DFT results

r²SCAN gives a neutral Sc-on-Co antisite defect (Sc_Co) in BCoRh2Sc (P4/mmm, no. 123) (30 atoms per supercell, pure elements as reference) (remark: doubtful) an E_f of 0.77 eV.
PBEsol predicts that a neutral Li interstitial defect (Li_i) in HfO4V (P2/c, no. 13) (24 atoms per supercell, pure elements as reference) has an E_f of -0.35 eV.
r²SCAN gives a neutral Sc-on-Fe antisite defect (Sc_Fe) in AuFeSc2 (P4/mmm, no. 123) (32 atoms per supercell, pure elements as reference) an E_f of 0.90 eV.
PBEsol gives a neutral Al vacancy (next to 2 P and 2 Sb) in Al5PSb4 (Imm2) (70-atom cell, from the pure elements) an E_f of 2.67 eV.